First-principles data

We ran transition-state theory on optB88-vdW//r²SCAN+rVV10 on the reaction HfCl4 → HfCl3* + Cl* at a full inhibitor layer of bis(dimethylamino)dimethylsilane (bound by SiMe2(NMe2)2 → SiC4H12N* + C2H6N*; 1.3 per nm²), less one molecule per cell, on bare W(110) (1.48 nm² cell, gas at 10 Pa) (remark: not checked against measurements; the product can fall back, so it assumes a further step that takes 1 s; with estimated vibrations) and found that its lg(r_net / s⁻¹) per site, competing pathways excluded, T = 150 °C is -1.6, its lg(r_net / s⁻¹) per site, competing pathways excluded, T = 250 °C is -1.2 and its lg(r_net / s⁻¹) per site, competing pathways excluded, T = 350 °C is -0.9.

We ran transition-state theory on ωB97M-V//r²SCAN+rVV10 on the reaction Mo(CO)6 → Mo(CO)5* + CO at a full inhibitor layer of (dimethylamino)dimethyl(octyl)silane (bound by SiMe2(nOct)(NMe2) + H* → SiC10H23* + C2H7N; 2.7 per nm²), less one molecule per cell, on OH-terminated amorphous Al₂O₃ (7.2 OH nm⁻²) (1.11 nm² cell, gas at 10 Pa) (remark: not checked against measurements; an unconfirmed saddle; one patch of a glass that a learned potential made; the separated products may be too high; the slab has a lower form; with estimated vibrations) and found that its lg(r_net / s⁻¹) per site, competing pathways excluded, T = 150 °C is -14.6, its lg(r_net / s⁻¹) per site, competing pathways excluded, T = 250 °C is -11.9 and its lg(r_net / s⁻¹) per site, competing pathways excluded, T = 350 °C is -10.0.